Calculations on one Al atom on free-standing monolayer 1H-MoS2 with Re in place of one Mo (at the transition state for passing through) with r2SCAN+rVV10 yield an absolute out-of-plane displacement from the sheet mid-plane of 0.78 Å, an atoms-in-molecules (AIM) charge on Al of 2.27 e, a μ_Al (Hirshfeld) of 0.00 Bohr magnetons, a M_tot of 0 Bohr magnetons, a nearest-neighbor Al–S distance of 2.10 Å and a nearest-neighbor Al–Re distance of 2.32 Å. With r2SCAN+rVV10, we obtain for one Cu atom on free-standing nanoporous graphene with a pore made by removing one carbon hexagon, its 6 rim atoms replaced by N (adatom at its binding site) (remark: this method missed its lab check) an absolute out-of-plane displacement from the sheet mid-plane of 0.00 Å. With r2SCAN+rVV10, we obtain for one Mn adatom on Stone-Wales-defective free-standing graphene (adatom at its binding site) (remark: this method missed its lab check) an absolute out-of-plane displacement from the sheet mid-plane of 2.02 Å. With r2SCAN+rVV10, we obtain for isolated Ir atom on a suspended pristine 1H-WS2 monolayer (at the first-order saddle point of the penetration path) an absolute out-of-plane displacement from the sheet mid-plane of 0.55 Å, an atoms-in-molecules (AIM) charge on Ir of -0.04 e, a μ_Ir (Hirshfeld) of 0.23 Bohr magnetons, a M_tot of 1 Bohr magnetons, a nearest-neighbor Ir–S distance of 2.30 Å and a nearest-neighbor Ir–W distance of 2.43 Å.